GePdS3 [No. 12]
functional: r2SCAN + spin-orbit coupling
remark: The undoped crystal's own electrons and holes change the coefficient by 10 μV/K or more up to 10¹⁸ per cm³ at 900 K, and the second set's often at heavier doping and lower temperature too. Those values hang on the gap, and on giving electrons and holes the same relaxation time. r2SCAN usually makes a gap too narrow. HSE06 gives these bands a gap of 2.22 eV
undoped carriers of each sign (900 K): 6.1e+16 per cm³